Calculations on N on O's site next to a vacancy of O in monoclinic HfO2 [P21/c] (charge 0, spin 1/2, on the O site with 4 Hf at a mean 2.20 Å and the O site with 3 Hf at a mean 2.08 Å, about C1 symmetry, nucleus: Hf with 5 O at 2.07 to 2.17 Å and 1 N at 2.12 Å, 4.1 Å from the atom with the most spin) with PBEsol on HSE06 geometries (remark: hardly checked against measurements for such a metal; the orbital term is left out, and may be large; the isotropic part lacks core polarization) yield a Hf-177 isotropic HFCC of 77.8 MHz and a ¹⁷⁷Hf dipolar HFC A$_{dip}$ (A∥ = A$_{iso}$ + 2A_dip) of 6.77 MHz.